Within r2SCAN meta-GGA, Ba1 Ca3 Pd1 (Pm-3m, no. 221) is found to have a magnetization M of 0.1 μB/atom.

Within r2SCANh, vanadium(II) oxide (VO) (Pmmn, no. 59) is found to have a magnetization M of 0.0 μB/atom.

Li4SrSi2 (R-3m) was studied in r2SCAN meta-GGA, where its magnetization M equals 0.0 μB/atom.

Within r2SCAN meta-GGA, Li5Sn (P6/mmm) is found to have a magnetization M of 0.0 μB/atom.

O12 P2 Sb2 Si1 Te1 (P21/m, no. 11) was studied in r2SCAN+rVV10, where its magnetization M equals 0.0 μB/atom.

CuMg2I2Br3 (P21/m) was studied in r2SCAN+rVV10, where its magnetization M equals 0.0 μB/atom.

Within r2SCAN+rVV10, LiCuF4 (I4/mcm) is found to have a magnetization M of 0.0 μB/atom.

Mo1 O6 W1 (Pc, no. 7) was studied in r2SCAN meta-GGA, where its magnetization M equals 0.0 μB/atom.

Ca4Pt3 (P4/mmm) was studied in r2SCAN meta-GGA, where its magnetization M equals 0.0 μB/atom.

Within r2SCAN meta-GGA, Al2 F1 Na3 O4 (R-3m, no. 166) is found to have a magnetization M of 0.0 μB/atom.

bismuth tellurium iodide (BiTeI) (P3m1, no. 156) was studied in vdW-DF3-opt2, where its magnetization M equals 0.0 μB/atom.

Within r2SCAN meta-GGA, Mg4 Si3 Sr2 (P-62m, no. 189) is found to have a magnetization M of 0.0 μB/atom.

Within r2SCAN+rVV10, potassium selenocyanate (KSeCN) (Pbcm, no. 57) is found to have a magnetization M of 0.0 μB/atom.

Cs2 In3 (I4/mmm, no. 139) was studied in r2SCAN+rVV10, where its magnetization M equals 0.0 μB/atom.

Ca3Tb2Si3O12 (Ia-3d) was studied in GGA-PBEsol (remark: 4f moments left out), where its magnetization M equals 0.0 μB/atom.

Within r2SCAN+rVV10, Ag1 Br1 Cs1 Te1 (P4/nmm, no. 129) is found to have a magnetization M of 0.0 μB/atom.

bismuth thioiodide (BiSI) (Pmmn, no. 59) was studied in r2SCAN+rVV10, where its magnetization M equals 0.0 μB/atom.

Within r2SCAN+rVV10, As1 Br1 Sn1 (P-3m1, no. 164) is found to have a magnetization M of 0.0 μB/atom.

PaCo2 (Fd-3m) was studied in r2SCAN meta-GGA, where its magnetization M equals 0.0 μB/atom.

B2 Ir1 V2 (P4/mbm, no. 127) was studied in r2SCAN meta-GGA (remark: the magnetic order is undecided), where its magnetization M equals 0.1 μB/atom.

Within r2SCAN meta-GGA, Hg2 Na3 Pb2 Tm1 (P4/mmm, no. 123) (remark: 4f moments left out) is found to have a magnetization M of 0.0 μB/atom.

Hg1 In1 Mg4 (Amm2, no. 38) was studied in r2SCAN meta-GGA, where its magnetization M equals 0.0 μB/atom.

Ca3YSbTe3 (Pm-3m) was studied in HSE06 hybrid DFT, where its magnetization M equals 0.0 μB/atom.

Within r2SCAN+U, Li2ZnUO4 (Cm) is found to have a magnetization M of 0.0 μB/atom.

NaLi5Sn2 (R3m) was studied in r2SCAN meta-GGA, where its magnetization M equals 0.0 μB/atom.

Within BEEF-vdW, Ba3 Mo1 O6 (Fm-3m, no. 225) is found to have a magnetization M of 0.0 μB/atom.

Mg1 Se4 Si1 Tl2 (C2/c, no. 15) was studied in r2SCAN+rVV10, where its magnetization M equals 0.0 μB/atom.

Within r2SCAN meta-GGA, TiNbH4 (P4/mmm) is found to have a magnetization M of 0.0 μB/atom.

Within r2SCAN meta-GGA, K1 N2 Ta1 (Cm, no. 8) is found to have a magnetization M of 0.0 μB/atom.

PdAs2 (C2/c) was studied in r2SCAN+rVV10, where its magnetization M equals 0.0 μB/atom.

2H-niobium(IV) sulfide was studied in r2SCAN+rVV10, where its magnetization M equals 0.0 μB/atom.

Bi2 Br3 Cl3 (P312, no. 149) was studied in r2SCAN+rVV10, where its magnetization M equals 0.0 μB/atom.